At the transition-state theory with Eckart tunneling on ωB97M-V//ωB97X-D3(BJ) level, the gas-phase oxidative addition Mo(EtCp)2 + Si2H6 → Mo(EtCp)2(SiH3)2 (remark: this method missed its lab check on rates; needs a change of spin, so may be far slower; may be far slower at low pressure; a path in another spin may be far faster) shows a log10 k (k in cm³ molecule⁻¹ s⁻¹, 100 °C, triplet path, high-pressure limit) of -21.9, a log10 k (k in cm³ molecule⁻¹ s⁻¹, 200 °C, triplet path, high-pressure limit) of -20.5, a log10 k (k in cm³ molecule⁻¹ s⁻¹, 300 °C, triplet path, high-pressure limit) of -19.5 and a log10 k (k in cm³ molecule⁻¹ s⁻¹, 400 °C, triplet path, high-pressure limit) of -18.8.
At the transition-state theory with Eckart tunneling on ωB97M-V//ωB97X-D3(BJ) level, the gas-phase proton-transfer reaction SiHCl2F + HF → SiCl2F2 + H2 (remark: this method missed its lab check on rates) shows a log10 rate constant (cm3 molecule-1 s-1, 100 °C, high-P limit) of -31.5, a log10 rate constant (cm3 molecule-1 s-1, 200 °C, high-P limit) of -27.7, a log10 rate constant (cm3 molecule-1 s-1, 300 °C, high-P limit) of -25.2 and a log10 rate constant (cm3 molecule-1 s-1, 400 °C, high-P limit) of -23.4.
At the transition-state theory with Eckart tunneling on r2SCAN-D4//ωB97X-D3(BJ) level, the oxidative addition RhH(CO)3(g) + HF(g) → RhH2F(CO)3(g) (remark: the same calculation in ωB97M-V missed its lab check on rates; may be far slower at low pressure) shows a log10 rate constant (cm3 molecule-1 s-1, 100 °C, high-P limit) of -28.4, a log10 rate constant (cm3 molecule-1 s-1, 200 °C, high-P limit) of -25.2, a log10 rate constant (cm3 molecule-1 s-1, 300 °C, high-P limit) of -23.1 and a log10 rate constant (cm3 molecule-1 s-1, 400 °C, high-P limit) of -21.5.
According to transition-state theory with Eckart tunneling on PBE0-D3(BJ)//ωB97X-D3(BJ), the oxidative addition Mo(CH2CHCHCH2)2(g) + CH3CH2I(g) → Mo(CH2CHCHCH2)2(C2H5)I(g) (remark: the same calculation in ωB97M-V missed its lab check on rates; needs a change of spin, so may be far slower; may be far slower at low pressure; backside and radical paths weren't searched) has a log10(k∞/cm³ molecule⁻¹ s⁻¹) at 100 °C on the singlet surface of -18.6, a log10(k∞/cm³ molecule⁻¹ s⁻¹) at 200 °C on the singlet surface of -18.1, a log10(k∞/cm³ molecule⁻¹ s⁻¹) at 300 °C on the singlet surface of -17.8 and a log10(k∞/cm³ molecule⁻¹ s⁻¹) at 400 °C on the singlet surface of -17.6.
According to transition-state theory with Eckart tunneling on PBE0-D3(BJ)//ωB97X-D3(BJ), the gas-phase protolysis Pt(CH3)3Cp + HI → Pt(CH3)2CpI + CH4 (remark: the same calculation in ωB97M-V missed its lab check on rates) has a log10 rate constant (cm3 molecule-1 s-1, 100 °C, high-P limit) of -25.6, a log10 rate constant (cm3 molecule-1 s-1, 200 °C, high-P limit) of -23.2, a log10 rate constant (cm3 molecule-1 s-1, 300 °C, high-P limit) of -21.6 and a log10 rate constant (cm3 molecule-1 s-1, 400 °C, high-P limit) of -20.5.
At the transition-state theory with Eckart tunneling on ωB97M-V//ωB97X-D3(BJ) level, the gas-phase insertion HfF4 + SiHCl → Hf(SiHClF)F3 (remark: this method missed its lab check on rates; in ωB97M-V at 300 °C it's limited by collisions, so only an upper bound; overstated, as the saddle lies below the reactants; may be far slower at low pressure) shows a log10 rate constant (cm3 molecule-1 s-1, 100 °C, high-P limit) of -9.5, a log10 rate constant (cm3 molecule-1 s-1, 200 °C, high-P limit) of -9.5, a log10 rate constant (cm3 molecule-1 s-1, 300 °C, high-P limit) of -9.4 and a log10 rate constant (cm3 molecule-1 s-1, 400 °C, high-P limit) of -9.5.
At the transition-state theory with Eckart tunneling on r2SCAN-D4//ωB97X-D3(BJ) level, the gas-phase reaction MoO2(acac)2 + C6H5OH → MoO(OC6H5)(acac)2(OH) (second reactant: a molecular model of a phenolic hydroxyl; surface modeled: an oxidised carbon mask, or a resist; acac: acetylacetonate) (remark: not checked against measurements) shows a log10 rate constant (cm3 molecule-1 s-1, 100 °C, high-P limit) of -25.4, a log10 rate constant (cm3 molecule-1 s-1, 200 °C, high-P limit) of -23.7, a log10 rate constant (cm3 molecule-1 s-1, 300 °C, high-P limit) of -22.5 and a log10 rate constant (cm3 molecule-1 s-1, 400 °C, high-P limit) of -21.7.
According to transition-state theory with Eckart tunneling on ωB97M-V//ωB97X-D3(BJ), the gas-phase ligand exchange SiH2(CH3)(N(CH3)2) + H2 → SiH3N(CH3)2 + CH4 (remark: this method missed its lab check on rates) has a log10 rate constant (cm3 molecule-1 s-1, 100 °C, high-P limit) of -50.0, a log10 rate constant (cm3 molecule-1 s-1, 200 °C, high-P limit) of -42.3, a log10 rate constant (cm3 molecule-1 s-1, 300 °C, high-P limit) of -37.1 and a log10 rate constant (cm3 molecule-1 s-1, 400 °C, high-P limit) of -33.4.
According to transition-state theory with Eckart tunneling on ωB97M-V//ωB97X-D3(BJ), the oxidative addition IrH(PF3)3(g) + H2O(g) → IrH2(OH)(PF3)3(g) (remark: this method missed its lab check on rates; may be far slower at low pressure) has a log10 rate constant (cm3 molecule-1 s-1, 100 °C, high-P limit) of -27.6, a log10 rate constant (cm3 molecule-1 s-1, 200 °C, high-P limit) of -24.8, a log10 rate constant (cm3 molecule-1 s-1, 300 °C, high-P limit) of -22.9 and a log10 rate constant (cm3 molecule-1 s-1, 400 °C, high-P limit) of -21.5.
According to transition-state theory with Eckart tunneling on r2SCAN-D4//ωB97X-D3(BJ), the homogeneous gas reaction in which NbH2Cl3 and SiH4 swap ligands to yield NbH3Cl2 and SiH3Cl (remark: not checked against measurements; a lower saddle may exist) has a log10 rate constant (cm3 molecule-1 s-1, 100 °C, high-P limit) of -24.8, a log10 rate constant (cm3 molecule-1 s-1, 200 °C, high-P limit) of -22.5, a log10 rate constant (cm3 molecule-1 s-1, 300 °C, high-P limit) of -21.0 and a log10 rate constant (cm3 molecule-1 s-1, 400 °C, high-P limit) of -19.9.
According to transition-state theory with Eckart tunneling on PW6B95-D3(BJ)//ωB97X-D3(BJ), the gas-phase proton-transfer reaction VOCl3 + HI → VOCl2I + HCl (remark: the same calculation in ωB97M-V missed its lab check on rates) has a log10 rate constant (cm3 molecule-1 s-1, 100 °C, high-P limit) of -22.0, a log10 rate constant (cm3 molecule-1 s-1, 200 °C, high-P limit) of -20.1, a log10 rate constant (cm3 molecule-1 s-1, 300 °C, high-P limit) of -18.8 and a log10 rate constant (cm3 molecule-1 s-1, 400 °C, high-P limit) of -17.8.
According to transition-state theory with Eckart tunneling on PW6B95-D3(BJ)//ωB97X-D3(BJ), the homogeneous gas reaction in which PtCl2(CO)2 and Al(C2H5)3 swap ligands to yield Pt(C2H5)Cl(CO)2 and Al(C2H5)2Cl (remark: not checked against measurements; overstated, as the saddle lies below the reactants) has a log10 rate constant (cm3 molecule-1 s-1, 100 °C, high-P limit) of -15.3, a log10 rate constant (cm3 molecule-1 s-1, 200 °C, high-P limit) of -15.5, a log10 rate constant (cm3 molecule-1 s-1, 300 °C, high-P limit) of -15.6 and a log10 rate constant (cm3 molecule-1 s-1, 400 °C, high-P limit) of -15.6.
At the transition-state theory with Eckart tunneling on CCSD(T)//ωB97X-D3(BJ) level, the gas-phase proton-transfer reaction SiH2I2 + HBr → SiH2BrI + HI (remark: the same calculation in ωB97M-V missed its lab check on rates; its basis overbinds saddles with such heavy atoms, so the barrier is probably too low) shows a log10 rate constant (cm3 molecule-1 s-1, 100 °C, high-P limit) of -34.1, a log10 rate constant (cm3 molecule-1 s-1, 200 °C, high-P limit) of -29.6, a log10 rate constant (cm3 molecule-1 s-1, 300 °C, high-P limit) of -26.7 and a log10 rate constant (cm3 molecule-1 s-1, 400 °C, high-P limit) of -24.6.
At the transition-state theory with Eckart tunneling on r2SCAN-D4//ωB97X-D3(BJ) level, the gas-phase proton-transfer reaction Rh(CH2CHCH2)3 + CH3CH2OH → Rh(CH2CHCH2)2(CH3CH2O) + CH3CHCH2 (remark: the same calculation in ωB97M-V missed its lab check on rates) shows a log10 rate constant (cm3 molecule-1 s-1, 100 °C, high-P limit) of -19.7, a log10 rate constant (cm3 molecule-1 s-1, 200 °C, high-P limit) of -18.8, a log10 rate constant (cm3 molecule-1 s-1, 300 °C, high-P limit) of -18.2 and a log10 rate constant (cm3 molecule-1 s-1, 400 °C, high-P limit) of -17.8.
According to transition-state theory with Eckart tunneling on ωB97M-V//ωB97X-D3(BJ), the gas-phase protolysis MoH2Cp2 + HBr → MoHCp2Br + H2 (remark: this method missed its lab check on rates) has a log10 rate constant (cm3 molecule-1 s-1, 100 °C, high-P limit) of -24.8, a log10 rate constant (cm3 molecule-1 s-1, 200 °C, high-P limit) of -22.3, a log10 rate constant (cm3 molecule-1 s-1, 300 °C, high-P limit) of -20.6 and a log10 rate constant (cm3 molecule-1 s-1, 400 °C, high-P limit) of -19.4.
According to transition-state theory with Eckart tunneling on ωB97M-V//ωB97X-D3(BJ), the gas-phase ligand exchange ScBr3 + SiH2I2 → ScBr2I + SiH2BrI (remark: not checked against measurements) has a log10 rate constant (cm3 molecule-1 s-1, 100 °C, high-P limit) of -17.9, a log10 rate constant (cm3 molecule-1 s-1, 200 °C, high-P limit) of -17.4, a log10 rate constant (cm3 molecule-1 s-1, 300 °C, high-P limit) of -17.0 and a log10 rate constant (cm3 molecule-1 s-1, 400 °C, high-P limit) of -16.7.
At the transition-state theory with Eckart tunneling on PBE0-D3(BJ)//ωB97X-D3(BJ) level, the oxidative addition RhCl(CO)(g) + PH3(g) → RhH(PH2)Cl(CO)(g) (remark: the same calculation in ωB97M-V missed its lab check on rates; in ωB97M-V at 300 °C it's limited by collisions, so only an upper bound; needs a change of spin, so may be far slower; another path, which needs no crossing of spins, may set the rate; overstated, as the saddle lies below the reactants; may be far slower at low pressure) shows a log10(k∞/cm³ molecule⁻¹ s⁻¹) at 100 °C on the singlet surface of -9.4, a log10(k∞/cm³ molecule⁻¹ s⁻¹) at 200 °C on the singlet surface of -9.3, a log10(k∞/cm³ molecule⁻¹ s⁻¹) at 300 °C on the singlet surface of -9.3 and a log10(k∞/cm³ molecule⁻¹ s⁻¹) at 400 °C on the singlet surface of -9.3.
At the transition-state theory with Eckart tunneling on r2SCAN-D4//ωB97X-D3(BJ) level, the gas-phase ligand exchange Rh(Me-amd)(CO)2 + Si2H6 → RhH(CO)2 + CH3NC(CH3)N(CH3)SiH2SiH3 (Me-amd: N,N'-dimethylacetamidinate) (remark: not checked against measurements) shows a log10 rate constant (cm3 molecule-1 s-1, 100 °C, high-P limit) of -21.6, a log10 rate constant (cm3 molecule-1 s-1, 200 °C, high-P limit) of -19.9, a log10 rate constant (cm3 molecule-1 s-1, 300 °C, high-P limit) of -19.1 and a log10 rate constant (cm3 molecule-1 s-1, 400 °C, high-P limit) of -18.4.
According to transition-state theory with Eckart tunneling on ωB97M-V//ωB97X-D3(BJ), the gas-phase ligand exchange Cu(acac)2 + Al(CH3)3 → Cu(acac)(CH3) + Al(acac)(CH3)2 (acac: acetylacetonate) (remark: not checked against measurements; overstated, as the saddle lies below the reactants) has a log10 rate constant (cm3 molecule-1 s-1, 100 °C, high-P limit) of -15.5, a log10 rate constant (cm3 molecule-1 s-1, 200 °C, high-P limit) of -15.6, a log10 rate constant (cm3 molecule-1 s-1, 300 °C, high-P limit) of -15.5 and a log10 rate constant (cm3 molecule-1 s-1, 400 °C, high-P limit) of -15.5.
According to transition-state theory with Eckart tunneling on PBE0-D3(BJ)//ωB97X-D3(BJ) (ωB97X-V for some structures), the gas-phase protolysis Ru(acac)2(CO)2 + HI → Ru(acac)I(CO)2 + Hacac (Hacac: acetylacetone (enol), acac: acetylacetonate) (remark: the same calculation in ωB97M-V missed its lab check on rates) has a log10 rate constant (cm3 molecule-1 s-1, 100 °C, high-P limit) of -20.2, a log10 rate constant (cm3 molecule-1 s-1, 200 °C, high-P limit) of -18.8, a log10 rate constant (cm3 molecule-1 s-1, 300 °C, high-P limit) of -17.9 and a log10 rate constant (cm3 molecule-1 s-1, 400 °C, high-P limit) of -17.2.
At the transition-state theory with Eckart tunneling on r2SCAN-D4//ωB97X-D3(BJ) level, the gas-phase oxidative addition Rh(EtCp) + CH3OH → RhH(CH3O)(EtCp) (remark: the same calculation in ωB97M-V missed its lab check on rates; needs a change of spin, so may be far slower; another path, which needs no crossing of spins, may set the rate; may be far slower at low pressure) shows a log10(k∞/cm³ molecule⁻¹ s⁻¹) at 100 °C on the singlet surface of -9.9, a log10(k∞/cm³ molecule⁻¹ s⁻¹) at 200 °C on the singlet surface of -11.1, a log10(k∞/cm³ molecule⁻¹ s⁻¹) at 300 °C on the singlet surface of -11.8 and a log10(k∞/cm³ molecule⁻¹ s⁻¹) at 400 °C on the singlet surface of -12.4.
At the transition-state theory with Eckart tunneling on ωB97M-V//ωB97X-D3(BJ) level, the homogeneous gas reaction in which SnH3(CH3) and BH3 swap ligands to yield SnH4 and BH2CH3 (remark: not checked against measurements) shows a log10 rate constant (cm3 molecule-1 s-1, 100 °C, high-P limit) of -18.8, a log10 rate constant (cm3 molecule-1 s-1, 200 °C, high-P limit) of -17.6, a log10 rate constant (cm3 molecule-1 s-1, 300 °C, high-P limit) of -16.8 and a log10 rate constant (cm3 molecule-1 s-1, 400 °C, high-P limit) of -16.2.
At the transition-state theory with Eckart tunneling on PBE0-D3(BJ)//ωB97X-D3(BJ) level, the gas-phase oxygen transfer Ru(CH3)Cp(CO) + N2O → RuO(CH3)Cp(CO) + N2 (remark: the same calculation in ωB97M-V missed its lab check on rates; spin-contaminated; needs a change of spin, so may be far slower; a far lower saddle may exist) shows a log10(k∞/cm³ molecule⁻¹ s⁻¹) at 100 °C on the singlet surface of -20.7, a log10(k∞/cm³ molecule⁻¹ s⁻¹) at 200 °C on the singlet surface of -19.3, a log10(k∞/cm³ molecule⁻¹ s⁻¹) at 300 °C on the singlet surface of -18.3 and a log10(k∞/cm³ molecule⁻¹ s⁻¹) at 400 °C on the singlet surface of -17.6.
At the transition-state theory with Eckart tunneling on r2SCAN-D4//ωB97X-D3(BJ) level, the gas-phase reaction HfCp2Cl2 + cyclo[NHSiH2NHSiH2] → Hf(NHSiH2NHSiH2(cyclo[CHCHCHCHCH]))CpCl2 (second reactant: a molecular model of a silazane ring of two Si; surface modeled: silicon nitride) (remark: not checked against measurements; another of the model's groups binds in the highest saddle, which may lie too low; a structure keeps a stray imaginary mode; part of the path wasn't followed, so the barrier may be higher) shows a log10 rate constant (cm3 molecule-1 s-1, 100 °C, high-P limit) of -26.4, a log10 rate constant (cm3 molecule-1 s-1, 200 °C, high-P limit) of -24.3, a log10 rate constant (cm3 molecule-1 s-1, 300 °C, high-P limit) of -22.9 and a log10 rate constant (cm3 molecule-1 s-1, 400 °C, high-P limit) of -21.9.